crystal	symmetry	case	theory	result	experiment
hexagonal close-packed Al	-	-	PBEsol	volumetric mass density 2.748 g/cm³; ⟨dNN⟩ 2.825 Å; cell length a 2.825 Å; cell length c 4.721 Å; average distance between Al and its 12 nearest neighbours 2.847 Å	Al (Fm-3m): density 2.699 g/cm³ (298 K, hard drawn)
Cu₃TeSe	P4mm, #99	(1+1) SL	PBEsol	volumetric mass density 7.652 g/cm³; ⟨dNN⟩ 2.484 Å; cell length a 3.921 Å; cell length c 5.607 Å; average distance between Te and its 5 nearest neighbours 2.715 Å; average distance between Se and its 5 nearest neighbours 2.429 Å	-
ZrSnSe₂S₂	Pm, #6	(1+1) SL	PBE+D3(BJ)	volumetric mass density 4.971 g/cm³; ⟨dNN⟩ 2.584 Å; cell length a 5.941 Å; b-axis length 3.701 Å; cell length c 6.565 Å; cell angle beta (conventional cell) 91.42 degrees	-
NaAgO	Pmmm	1 + 1 superlattice	r²SCAN	volumetric mass density 5.304 g/cm³; ⟨dNN⟩ 2.156 Å; cell length a 3.341 Å; b-axis length 3.355 Å; cell length c 4.102 Å; average distance between Ag and its 2 nearest neighbours 2.051 Å	-